Simulation summary

crystal & space group & case & theory & vacuum work function [eV] \\
\hline
SrMgPd2Ga(1 0 0) & I-4m2 & 6.3 Å thick film & HSE06 & 3.58 \\